Simulation summary

crystal; case; method; remark; result
adsorbate-free β-Ga2O3(010); "surface Ga atom (bonded to 5 O; 1.8 Å below the adsorbate-free surface's top heavy atom) beside reacted SiH2Cl2 (split into SiH2 (on O) and 2 × Cl (on Ga)), θ = 0.73 nm⁻²"; r²SCAN ΔSCF on r²SCAN+rVV10 geometries; "its lab check passed, but had no case like this; the surface is metastable, as it has a lower form; other products may be lower"; "core-level Ga 2p3/2 binding-energy shift (relative to the substrate's own line) 0.72 eV; initial-state part of the Ga 2p3/2 shift (relative to the substrate's own line) 0.72 eV; final-state (screening) part of the Ga 2p3/2 shift (relative to the substrate's own line) 0.00 eV"
am-InGaZnO4 with a surface OH concentration of 6.9 per nm²; "surface Ga atom (bonded to 3 O, and to N of the adsorbate; 1.1 Å below the adsorbate-free surface's top heavy atom) beside intact adsorbed SiH2(NEt2)2, θ = 0.43 nm⁻²"; PBEsol ΔSCF on r²SCAN+rVV10 geometries; "its lab check passed, but had no case like this; one small patch, and a learned potential made the glass; the surface is metastable, as it has a lower form; at best metastable, as a reacted form is lower; a bond of the surface opens"; core-level Ga 2p3/2 binding-energy shift (relative to the substrate's own line) 0.50 eV
hydroxylated wurtzite ZnO(0001) (5.6 bridging OH/nm²); "Ga atom (in CH3Ga; bonded to C, and to 3 O of the surface) of the adsorbed product of the step O-H* + O-GaMe2* → (O)2GaMe* + CH4 (earlier: GaMe3 binds at O-H and loses Me as CH4), θ = 0.92 nm⁻²"; PBEsol ΔSCF on r²SCAN+rVV10 geometries; "not checked against measurements; the slab has an unscreened polarization field; the product may have lower forms"; core-level Ga 2p3/2 binding-energy shift (relative to Ga bonded to 3 C in gaseous GaMe3) -3.22 eV
clean GaN(10-10); "surface Ga atom (bonded to 3 N, and to Cl of the adsorbate; 0.1 Å below the adsorbate-free surface's top heavy atom; Ga-N 1.84 to 1.95 Å, Ga-adsorbate Cl 2.34 Å; one of 2 alike) beside intact adsorbed TaCl5, θ = 1.01 nm⁻²"; r²SCAN ΔSCF on r²SCAN+rVV10 geometries; "its lab check passed, but had no case like this; partly dissociated, with a bond stretched by over 18%"; "core-level Ga 2p3/2 binding-energy shift (relative to the substrate's own line) 0.27 eV; initial-state part of the Ga 2p3/2 shift (relative to the substrate's own line) 0.19 eV; final-state (screening) part of the Ga 2p3/2 shift (relative to the substrate's own line) 0.08 eV"
(0001)-oriented α-Al2O3 with its surface hydroxylated to 15.3 bridging OH per nm²; "Ga atom (in C4H10Ga; bonded to 2 C, and to 2 O of the surface) of the adsorbed product of the step O-H* + GaEt3 → O-GaEt2* + C2H6, θ = 0.73 nm⁻²"; PBEsol ΔSCF on r²SCAN+rVV10 geometries; "not checked against measurements; the product may have lower forms"; core-level Ga 2p3/2 binding-energy shift (relative to Ga bonded to 3 C in gaseous GaEt3) -1.66 eV